DFT results

Calculations on Ba2HfOS3 (space group Immm) (+1% biaxial strain in the (001) plane) with GW (G0W0 from r2SCAN) yield a calculated minimum vertical band gap of 3.136 eV.
Calculations on C8H6N2S6 (space group P21/c) with DSH yield a calculated minimum vertical band gap of 1.951 eV.
With HSE06+D3, we obtain for C₂HgN₂Se₂ (space group No. 12) (under an applied pressure of 0.5 GPa) a calculated minimum vertical band gap of 3.091 eV and a hole conductivity effective mass (directional harmonic mean) of 1.034 m_e.
Calculations on Cu2HgSiSSe3 (space group Cm) with LC-ωPBE yield a calculated minimum vertical band gap of 5.585 eV and a median of the energy distribution of optical transitions of 10.23 eV.
Calculations on LiBa₄TaNb₂O₁₂ (space group No. 139) (with the lattice vectors of LiSr₄TaNb₂O₁₂) with GW (G0W0 from r2SCAN) yield a calculated minimum vertical band gap of 4.244 eV.
Calculations on Pb3ZnSe3Te (space group Pm) with HISS yield a calculated minimum vertical band gap of 1.930 eV.
With r2SCANh, we obtain for Ge₇Se₆Te (space group No. 12) a calculated minimum vertical band gap of 0.351 eV.
Calculations on ZrPtS4 (space group P2/m) (+1% biaxial strain in the (100) plane) with rev-vdW-DF2 yield a calculated minimum vertical band gap of 0.831 eV.